Computed values

Q: What does PBEsol on HSE06 geometries give for the Li-Sc pair (Li_Ga–Sc_Ga) in GaN (q = 0, S = 1, approx. Cs point group)?
A: The combined contribution of all gallium atoms to the net spin magnetisation is 0.00 electrons, the combined contribution of all lithium atoms to the net spin magnetisation is 0.04 electrons, the combined contribution of all nitrogen atoms to the net spin magnetisation is 1.94 electrons and the combined contribution of all scandium atoms to the net spin magnetisation is 0.02 electrons.